Simulation summary

When the Mn4Fe3Al(0 0 1) surface in Immm is calculated with DFT-r2SCAN, the surface energy per unit area is 2.25 J m-2.
We ran DFT-HSE06 on LuYO2(O2) in Cm and found that its calculated energy gap is 5.85 eV.